chalcopyrite MgSnAs2 (I-42d, No. 122), indium dopant on a tin site, 1/8 substitution / PBE / substitution energy: 0.49 eV
A15 Ti3Ir (Pm-3n), Hg substituting for Ir, 1 in 8 / PBE / substitution energy: 1.66 eV
WMoSe2Te2 (P-6m2), I substituting for Se, 1 in 8 / rev-vdW-DF2 / substitution energy: 1.53 eV
rhombohedral ordered Ge0.625Si0.375 (R3m, No. 160), antimony dopant on a silicon site (site 1 of 3), 1/12 substitution / PBE (remark: doubtful: it includes the strain energy of another functional's geometry) / substitution energy: 0.80 eV
ZrTiS3Se (P3m1), Cl substituting for S (site 2 of 3), 1 in 12 / PET-MAD-S 1.6 (machine-learned potential) (remark: doubtful: it includes the strain energy of another functional's geometry) / substitution energy: -0.69 eV
GaAlAsSb (P3m1), Ge substituting for Sb, under -2% of biaxial strain in the (0001) plane (on the ordered crystal's own axes), 1 in 9 / PBE (remark: doubtful: it includes the strain energy of another functional's geometry) / substitution energy: -0.28 eV
tetragonal WGeSi (I4mm, No. 107), arsenic dopant on a silicon site, 1/9 substitution / r2SCAN (remark: doubtful: it includes the strain energy of another functional's geometry) / substitution energy: 1.03 eV
orthorhombic CoNi3Si2 (Pmc21, No. 26), antimony dopant on a silicon site (next to 4 Co and 6 Ni), 1/8 substitution / rSCAN (remark: doubtful: it includes the strain energy of another functional's geometry) / substitution energy: 2.13 eV
rhombohedral GaBP2 (R3m, No. 160), zinc dopant on a gallium site, 1/7 substitution / LDA / substitution energy: 0.34 eV
tetragonal AgO4I (I-42m, No. 121), selenium dopant on an iodine site, 1/4 substitution / PBE+D3(BJ) / substitution energy: -1.10 eV
ordered Hf0.4Zr0.6S2, chlorine dopant on a sulfur site (site 2 of 5) in a sheet, 1/20 substitution / r2SCAN+D3(BJ)-ATM (remark: doubtful: it includes the strain energy of another functional's geometry) / substitution energy: -0.21 eV
cubic cesium hexafluoroaluminate (Fm-3m, No. 225), hydrogen dopant on a fluorine site, 1/24 substitution / SevenNet-0 (machine-learned potential) / substitution energy: 4.87 eV
rock salt zirconium nitride, lead dopant on a zirconium site, 1/16 substitution / PW91 (remark: doubtful: it includes the strain energy of another functional's geometry) / substitution energy: 6.92 eV
rutile-type silica, nitrogen dopant on an oxygen site, 1/16 substitution / SevenNet-0 (machine-learned potential) / substitution energy: 4.94 eV
orthorhombic HfPtSi (Pnma, No. 62), tantalum dopant on a hafnium site, 1/8 substitution / r2SCAN / substitution energy: 1.25 eV
trigonal ordered Si0.5Ge0.375Sn0.125 (P3m1, No. 156), boron dopant on a silicon site (next to 4 Si), 1/16 substitution / PBE / substitution energy: 0.92 eV
tetragonal Zr2Ge2PCl (P4mm, No. 99), nitrogen dopant on a phosphorus site, 1/4 substitution / PET-OMat-S (machine-learned potential) / substitution energy: 1.66 eV
Pt5InP (P4/mmm), Ge substituting for P, 1 in 4 / PBE / substitution energy: 0.24 eV
tetragonal K2MgZnF6 (I4/mmm, No. 139), cesium dopant on a potassium site, 1/6 substitution / PBEsol (remark: doubtful: it includes the strain energy of another functional's geometry) / substitution energy: 0.47 eV
cubic palladium diselenide (Pa-3, No. 205), bismuth dopant on a selenium site, 1/16 substitution / r2SCAN (remark: doubtful: it includes the strain energy of another functional's geometry) / substitution energy: -0.15 eV
trigonal MgZn5O6 (P3m1, No. 156), phosphorus dopant on an oxygen site (site 2 of 6), 1/18 substitution / SevenNet-l3i5 (machine-learned potential) / substitution energy: 3.97 eV
trigonal ordered Cd0.5Zn0.5Te (P3m1, No. 156), aluminum dopant on a cadmium site (site 3 of 3), 1/9 substitution / PBEsol / substitution energy: 0.88 eV
rhombohedral ordered RuGe0.25Si0.75 (R3, No. 146), bismuth dopant on a silicon site, 1/12 substitution / PBEsol / substitution energy: 3.66 eV
Mg2SnSiN4 (I-4), Ge substituting for Sn, 1 in 4 / PBEsol+D3 (remark: doubtful: it includes the strain energy of another functional's geometry) / substitution energy: -0.96 eV
SrIn2As2 (P63/mmc), P substituting for As, 1 in 12 / PBEsol (remark: doubtful) / substitution energy: 0.02 eV
trigonal InAlAsSb (P3m1, No. 156), tin dopant on an antimony site, 1/9 substitution / LDA / substitution energy: 0.51 eV
antifluorite rubidium telluride (Fm-3m, No. 225), phosphorus dopant on a tellurium site, 1/8 substitution / r2SCAN / substitution energy: 3.44 eV
hexagonal LiRhB2 (P-6m2, No. 187), phosphorus dopant on a boron site, 1/12 substitution / r2SCAN / substitution energy: 0.97 eV
trigonal In2Ga2SSe3 (P3m1, No. 156), bromine dopant on a sulfur site, 1/4 substitution / PBE+D3(BJ) / substitution energy: 0.74 eV
zinc-blende AlP (F-43m), In substituting for Al, 1 in 16 / PW91 (remark: doubtful: it includes the strain energy of another functional's geometry) / substitution energy: 0.97 eV
Hf3TiC2N2 (P4mm), Se substituting for N (next to 2 Hf and 4 Ti), 1 in 8 / r2SCAN / substitution energy: 2.82 eV
tetragonal LaBC (I4mm, No. 107), barium dopant on a lanthanum site, 1/8 substitution / r2SCAN / substitution energy: 2.14 eV